Calculated properties

1. ordered In$_{1.5}$Al$_{0.5}$O$_3$ (P-6m2), neutral missing O atom (V$_{\mathrm{O}}$) (next to 3 Al), 30-atom supercell, elemental reference states: SevenNet-0 (machine-learned potential) E$_f$ 4.39 eV
2. CoNiCu$_2$ (R3m), neutral missing Ni atom (V$_{\mathrm{Ni}}$), 36-atom supercell, elemental reference states: r2SCAN (remark: doubtful: it includes the strain energy of another functional's geometry) E$_f$ 1.48 eV
3. Hf$_5$TiN$_5$ (C2/m), neutral missing N atom (V$_{\mathrm{N}}$) (site 2 of 3), 33-atom supercell, elemental reference states: PET-OMat-S (machine-learned potential) E$_f$ 3.25 eV
4. ordered Mg$_{0.4}$Hg$_{0.4}$Zn$_{0.2}$S (Cm), neutral missing S atom (V$_{\mathrm{S}}$) (next to 1 Hg, 1 Mg and 2 Zn), 30-atom supercell, elemental reference states: PBEsol E$_f$ 2.29 eV
5. MnCoPd6 (P4/mmm), neutral Pd vacancy (next to 4 Co and 8 Pd), 32-atom cell, from the pure elements: r2SCAN E$_f$ 1.51 eV
6. Sc3PdO (Cmcm), neutral Sc vacancy (15-fold site), 30-atom cell, from the pure elements: PBEsol E$_f$ 2.32 eV
7. Sr$_2$Au$_4$AgZn$_3$ (P-4m2), neutral missing Au atom (V$_{\mathrm{Au}}$) (site 3 of 3), 30-atom supercell, elemental reference states: TM (remark: doubtful: it includes the strain energy of another functional's geometry) E$_f$ 0.75 eV
8. YAuBi$_2$ (P4/mmm), neutral antisite Au on the Bi sublattice (Au$_{\mathrm{Bi}}$), 32-atom supercell, elemental reference states: MACE-MPA-0 (machine-learned potential) E$_f$ -0.19 eV